(11-20) K2NaCl3 surface (P-3m1), 8.6 Å film by PBE+D3(BJ) (remark: doubtful: it includes the strain energy of another functional's geometry) -> specific surface energy 0.4 J m⁻²
GeSiO4 (Cmmm), (010) surface, 9.3 Å film by rigid-ion Morse (force field) -> specific surface energy 2.0 J m⁻²
Pt2Mo-type VNi2 (Immm), (110) surface, 10.2 Å film by revPBE (remark: doubtful: it includes the strain energy of another functional's geometry) -> specific surface energy 2.1 J m⁻²
(100) InGa2PAs2 surface (I-4m2), 8.1 Å film by GGA-PBEsol -> specific surface energy 0.6 J m⁻²